Calculated properties

1. Na<sub>3</sub>SbTe<sub>3</sub> (P2<sub>1</sub>3): r²SCAN+rVV10 density ρ 4.40 g/cm³, formation energy ΔE<sub>cp</sub> relative to the most competing phases 9 meV per atom, cohesive energy of the solid 2.73 eV atom⁻¹
2. CaPbTi2O6 (Amm2): r2SCAN density ρ 5.73 g/cm³, formation energy ΔE<sub>cp</sub> relative to the most competing phases 13 meV per atom, cohesive energy of the solid 6.11 eV atom⁻¹
3. LiYSe2 (R-3m): r²SCAN+rVV10 density ρ 4.62 g/cm³, formation energy ΔE<sub>cp</sub> relative to the most competing phases -60 meV per atom, cohesive energy of the solid 4.81 eV atom⁻¹
4. RbHgF<sub>3</sub> (P2<sub>1</sub>/m): r2SCAN density ρ 4.65 g/cm³, cohesive energy of the solid 2.87 eV atom⁻¹
5. RbAlCl<sub>4</sub> (I4<sub>1</sub>/a): r²SCAN+rVV10 density ρ 2.39 g/cm³, formation energy ΔE<sub>cp</sub> relative to the most competing phases 12 meV per atom, cohesive energy of the solid 3.73 eV atom⁻¹
6. LiIO<sub>3</sub> (P6<sub>3</sub>): r²SCAN+rVV10 density ρ 4.67 g/cm³, formation energy ΔE<sub>cp</sub> relative to the most competing phases -62 meV per atom, cohesive energy of the solid 3.38 eV atom⁻¹ [expt.: density 4.5 g/cm³ (α, hexagonal, 293 K)]
7. Mg<sub>2</sub>Zn<sub>2</sub>Mo<sub>5</sub>N<sub>9</sub> (R3m): PBEsol density ρ 7.37 g/cm³, density of states at the Fermi level 0.14 per eV per atom
8. Mg(BF<sub>4</sub>)<sub>2</sub> (P1): r²SCAN+rVV10 density ρ 2.88 g/cm³, formation energy ΔE<sub>cp</sub> relative to the most competing phases 19 meV per atom, cohesive energy of the solid 5.25 eV atom⁻¹
9. HfSiS (P4/nmm): r²SCAN+rVV10 density ρ 8.01 g/cm³, formation energy ΔE<sub>cp</sub> relative to the most competing phases -104 meV per atom, cohesive energy of the solid 6.16 eV atom⁻¹, density of states at the Fermi level 0.12 per eV per atom
10. CaTlP (P6<sub>3</sub>/mmc): r²SCAN+rVV10 density ρ 6.35 g/cm³, formation energy ΔE<sub>cp</sub> relative to the most competing phases 209 meV per atom, cohesive energy of the solid 3.35 eV atom⁻¹, density of states at the Fermi level 0.04 per eV per atom
11. Sc<sub>2</sub>Ni<sub>4</sub>Pd<sub>2</sub>B (P4/mmm): r2SCAN density ρ 7.87 g/cm³, formation energy ΔE<sub>cp</sub> relative to the most competing phases 29 meV per atom, cohesive energy of the solid 5.15 eV atom⁻¹, density of states at the Fermi level 0.54 per eV per atom
12. Ba<sub>2</sub>ZrTiS<sub>6</sub> (I4): r²SCAN+rVV10 density ρ 4.28 g/cm³, cohesive energy of the solid 5.43 eV atom⁻¹